First-principles data

Ti₃Ni₂AgAl₁₅ (space group Cm)
functional: HSE06 hybrid DFT
D(E) averaged from about 0.4 eV below to about 0.4 eV above E_F: 0.365 states/eV per atom
mixing energy relative to TiNiAl₅ and TiAgAl₅ in the R3m structure: 11.08 meV per atom